Simulation summary

Compound; Symmetry; Theory; Result
Ta5Mn; C2/m; DFT (r2SCAN); average volume per atom 16.8 Å³ per atom
zinc iron tin oxide ZnFeSnO₄; Imma, orthorhombic; r²SCAN+U; "effective electron mass in the c direction 0.28 mₑ; electron m* (∥ b) 0.29 mₑ; electron effective mass along the a axis 0.29 mₑ"
Y₂AtCl₂; C2/m, monoclinic; r²SCAN+rVV10; formation energy per atom -1.85 eV atom⁻¹
LuVO4; P4/nbm; DFT (r2SCAN); "2p orbital population per O atom (occupied states) 4.8; barycentre of the filled part of the O 2p band referenced to the valence band edge E_v -2.68 eV"